DFT results

Q: What does DFT-HSE06 give for neutral hydrogen in an interstitial position (Hᵢ) in In₃RhMg₂ (Pmma) (24-atom cell, from the pure elements) (remark: doubtful: it includes the strain energy of another functional's geometry)?
A: The formation energy is 1.2 eV.

Q: What does MACE-MPA-0 (machine-learned potential) give for a neutral Au-on-Pd antisite in ZrRhPdAu (Pmmm) (32-atom cell, from the pure elements)?
A: The formation energy is 0.7 eV.

Task: estimate the rev-vdW-DF2 result for a neutral tungsten self-interstitial (Wᵢ) in 2H-WTe₂ (24-atom cell, Te-rich).
Answer: formation energy 3.5 eV

Q: What does PET-OMat-S (machine-learned potential) give for a neutral carbon-on-boron antisite defect (C(B)) in orthorhombic UB₂C (32-atom cell, from the pure elements)?
A: The formation energy is 1.1 eV.

Q: What does MACE-MPA-0 (machine-learned potential) give for a neutral uranium vacancy defect (Va(U)) in V₂U (Fd3̄m) (24-atom cell, V-rich)?
A: The formation energy is 3.6 eV.

Task: estimate the optB86b-vdW result for a neutral molybdenum vacancy defect (Vac(Mo)) (site 3 of 3) in AlMo₃W₂N₆ (P3m1) (48-atom cell, from the pure elements) (remark: doubtful: it includes the strain energy of another functional's geometry).
Answer: formation energy 2.4 eV

Task: estimate the DFT-HSE06 result for a neutral silicon vacancy defect (Vac(Si)) (next to 4 Sn) in Sn₅Ge₄Si₃ (Pm) (24-atom cell, from the pure elements) (remark: doubtful: it includes the strain energy of another functional's geometry).
Answer: formation energy 1.2 eV

Q: What does DFT-r2SCAN give for a neutral selenium self-interstitial (Seᵢ) in ordered ZnS₀.₅Se₀.₅ (Cm) (24-atom cell, from the pure elements) (remark: doubtful: it includes the strain energy of another functional's geometry)?
A: The formation energy is 3.1 eV.

Q: What does PET-OMAD-S (machine-learned potential) give for a neutral chlorine self-interstitial (Clᵢ) in β-TcCl₃ (32-atom cell, Cl-rich) (remark: doubtful: it includes the strain energy of another functional's geometry)?
A: The formation energy is 1.6 eV.

Task: estimate the DFT-r2SCAN result for a neutral copper vacancy defect (Vac(Cu)) in infinite-layer CuBaO₂ (32-atom cell, from the pure elements).
Answer: formation energy 1.4 eV

Task: estimate the SevenNet-0 (machine-learned potential) result for a neutral oxygen vacancy defect (Vac(O)) (6-fold site) in BiAlSr₂O₆ (I4/m) (30-atom cell, from the pure elements).
Answer: formation energy 2.1 eV

Task: estimate the r2SCAN+rVV10 result for a neutral nickel vacancy defect (Vac(Ni)) (site 1 of 4) in InNi₈Sc₃ (R3m) (36-atom cell, from the pure elements) (remark: doubtful: it includes the strain energy of another functional's geometry).
Answer: formation energy 1.6 eV

Task: estimate the DFT-r2SCAN result for a neutral zirconium vacancy defect (Vac(Zr)) (site 2 of 5) in Zr₅Hf₂C₃N₄ (Cm) (42-atom cell, from the pure elements).
Answer: formation energy 5.8 eV

Q: What does DFT-PBEsol give for neutral argon in an interstitial position (Arᵢ) in FeRbO₆I (P312) (27-atom cell, from the pure elements)?
A: The formation energy is 1.2 eV.

Task: estimate the rVV10 result for a neutral I vacancy in HfTiI6 (P-31m) (24-atom cell, from the pure elements) (remark: doubtful).
Answer: formation energy 2.9 eV

Q: What does DFT-HSE06 give for a neutral Ba vacancy in BaClBr (Pnma) (24-atom cell, from the pure elements)?
A: The formation energy is 8.5 eV.

Q: What does DFT-r2SCAN give for a neutral magnesium self-interstitial (Mgᵢ) in Mg₃Si₂ (P4/mbm) (40-atom cell, Si-rich) (remark: doubtful)?
A: The formation energy is 1.8 eV.

Task: estimate the DFT-r2SCAN result for a neutral phosphorus vacancy defect (Vac(P)) in ordered AlP₀.₅As₀.₅ (P4̄m2) (32-atom cell, from the pure elements) (remark: doubtful: the cell's symmetry or starting geometry may have kept it from a lower structure).
Answer: formation energy 4.9 eV

Q: What does DFT-PBEsol give for a neutral yttrium vacancy defect (Vac(Y)) in AgYS₂ (C2/m) (32-atom cell, from the pure elements)?
A: The formation energy is 8.1 eV.

Q: What does MS-B86bl give for a neutral Pd vacancy (site 2 of 3) in Sr2Pd4GeBi3 (P-4m2) (30-atom cell, from the pure elements) (remark: doubtful: it includes the strain energy of another functional's geometry)?
A: The formation energy is 0.7 eV.

Task: estimate the optB88-vdW result for a neutral carbon vacancy defect (Vac(C)) (site 2 of 3) in Si₅C₃ (P3m1) (32-atom cell, Si-rich) (remark: doubtful: it includes the strain energy of another functional's geometry).
Answer: formation energy -1.1 eV

Task: estimate the DFT-r2SCAN result for neutral carbon in an interstitial position (Cᵢ) in Mo₂WHfSi₈ (Cmmm) (24-atom cell, from the pure elements).
Answer: formation energy 2.8 eV

Task: estimate the PET-MAD-S 1.6 (machine-learned potential) result for a neutral Ta vacancy in TiTaMo2 (P4/mmm) (32-atom cell, from the pure elements).
Answer: formation energy 4.4 eV

Task: estimate the DFT-PBEsol result for a neutral Al-on-Y antisite in Y2Ga3Al3 (Pmmm) (32-atom cell, from the pure elements).
Answer: formation energy 2.8 eV

Task: estimate the DFT (LDA) result for a neutral germanium self-interstitial (Geᵢ) in Sc₇Ge₂Te₂ (Imm2) (33-atom cell, from the pure elements) (remark: doubtful: it includes the strain energy of another functional's geometry).
Answer: formation energy -0.6 eV

Task: estimate the DFT-PBEsol result for a neutral Nb interstitial in Sr3Nb2O7 (I4/mmm) (24-atom cell, from the pure elements).
Answer: formation energy 9.0 eV

Q: What does DFT-PBEsol give for a neutral Cu vacancy in AgCu2Al4 (R-3m) (28-atom cell, from the pure elements)?
A: The formation energy is 0.9 eV.

Q: What does DFT-HSE06 give for a neutral oxygen self-interstitial (Oᵢ) in Tl₂CO₃ (C2/m) (36-atom cell, from the pure elements) (remark: doubtful: it includes the strain energy of another functional's geometry)?
A: The formation energy is 0.6 eV.

Q: What does PET-OMAD-S (machine-learned potential) give for a neutral platinum-on-zirconium antisite defect (Pt(Zr)) in Ga₂PtZr (Pnma) (32-atom cell, from the pure elements)?
A: The formation energy is 2.2 eV.

Task: estimate the DFT-r2SCAN result for a neutral Sc vacancy in MgScRh4 (F-43m) (24-atom cell, from the pure elements) (remark: doubtful: it includes the strain energy of another functional's geometry).
Answer: formation energy 4.6 eV

Q: What does DFT-r2SCAN give for a neutral selenium vacancy defect (Vac(Se)) (next to 2 Cr, 1 Ga and 1 Zn) in GaCr₃Zn₂Se₈ (R3̄m) (28-atom cell, from the pure elements) (remark: not the ground state)?
A: The formation energy is 3.0 eV.

Q: What does DFT-HSE06 give for a neutral hafnium self-interstitial (Hfᵢ) in HfTe (P6̄m2) (36-atom cell, Te-rich) (remark: doubtful: it includes the strain energy of another functional's geometry)?
A: The formation energy is 7.4 eV.